Calculated properties

[hybrid DFT (HSE06)] Li2SnTe3 [Cm], Cm order: relative energy vs. Imm2 ordering = 84.74 meV per atom
[DFT (PBEsol)] cubic BaTiO3 [Pm-3m, no. 221]: theoretical minimum direct band gap = 1.873 eV; vs experimental value: band gap = 3.41 eV (thermal gap from high-temperature equilibrium conductivity (above 600 C), conductivity minimum vs PO2)
[DFT (r2SCAN)] Mn6ZnSnN2 [P4/mmm]: DOS near EF (about ±0.2 eV) = 0.473 states/eV per atom, spin polarization P close to the Fermi level = -48.35 %, maximum atom-resolved spin moment = 3.502 μ_B
[LDA (VWN)] monoclinic Bi2TlS4Cl [C2/m, no. 12], at a pressure of 1.5 GPa: theoretical electronic band gap = 0.90 eV
[hybrid DFT (HSE06)] HfRu4Zn2Ge [P4/mmm] (remark: without LO-TO splitting): highest-frequency Γ mode without LO–TO splitting = 259 cm-1
[PET-OMAD-S (machine-learned potential)] rhombohedral Zr2Ta3Cr [R-3m, no. 166], +2.4% [1-100] uniaxial strain: strain-induced change in total energy = 3.205 meV per atom, uniaxial stress (tension positive) = 2.505 GPa
[DFT (PBEsol)] hexagonal Zr4AuC2As [P-6m2, no. 187], cell parameters taken from Ti4AuC2As: DOS near EF (about ±0.2 eV) = 0.508 states/eV per atom
[BEEF-vdW] Sn2Cd2S3Se [P4/mmm]: DOS near EF (about ±0.2 eV) = 0.162 states/eV per atom
[DFT (r2SCAN)] Re5Fe [Cmmm]: formation energy from the elements = 0.11 eV/atom
[rVV10] orthorhombic NiOBr [Pmmn, no. 59]: lowest zone-center optical phonon frequency (negative if imaginary) = 60.34 cm-1
[DFT (PBEsol)] trigonal Cd2HgSSe2 [P-3m1, no. 164]: V/N = 21.7 A^3/atom
[hybrid DFT (HSE06)] tetragonal Pb2TiO4 [I4/mmm, no. 139], at a pressure of 9 GPa: V/N = 13.2 A^3/atom
[DFT (PBEsol)] trigonal Cs2YScS4 [P-3m1, no. 164]: lowest zone-center optical phonon frequency (negative if imaginary) = 50.19 cm-1, orientationally averaged electronic relative permittivity εr,∞ = 5.709, direction-averaged n(0) = 2.389, double refraction (ne − no) = -0.181
[DFT (PBE)] rhombohedral CaMg2Co6Ni3 [R-3m, no. 166]: lattice parameter a = 4.822 Å, lattice constant c = 24.13 Å
[DFT (r2SCAN)] rhombohedral TiSi4C5 [R3m, no. 160]: average electron effective mass = 0.52 m_e
[rVV10] monoclinic C14H18Au2Cl4N2 [C2/m, no. 12], (001) biaxial strain, ε∥ = +1.5%, ε⊥ = 0 (remark: doubtful): average electron effective mass = 1.35 m_e